{"formula": "one Br atom on free-standing monolayer h-BN with a six-atom hole (one ring) whose 6 rim atoms each carry one H", "xc": "transition-state theory on RPBE-D3(0) on r²SCAN+rVV10 geometries", "remark": "not checked against measurements; the atom probably desorbs more easily than it passes; rough, by a factor of ten or more; no tunnelling", "log10 of the rate of crossing the barrier through the sheet in s⁻¹ (from where it lands, 25 °C)": -7.5, "log10 of the rate of crossing the barrier through the sheet in s⁻¹ (from where it lands, 400 °C)": 3.0}